Simulation summary

* hexagonal ReB2 in P63/mmc, +1% uniaxial strain along [0001], other dimensions held: r2SCAN meta-GGA ρ(300 K) 6.4 μΩ-cm